compound  case  method  atoms-in-molecules (AIM) Bader charge of Zr [e]  total net charge on the ligands (Bader) [e]  outward movement of the Zr atom [Å]  shortest bond length between the Zr atom and the surface [Å]  no. of Zr-surface bonds left
β-ZrF4 (100) surface  top Zr atom (originally bonded to 6 F) carrying 1 HCOO (the surface has 1 F fewer), 1.54 nm² surface cell  r2SCAN+rVV10  2.89  -0.65  0.01  2.09  5